Simulation summary

NiAl (CsCl prototype), Σ3 (111)[1-10] symmetric tilt GB, C interstitial, one solute per 0.57 nm² of boundary area / RPBE (remark: not checked against measurements) / Rice-Wang ΔW_sep per solute, most favorable free-surface site on either side of the fracture (< 0 embrittling): -0.18 eV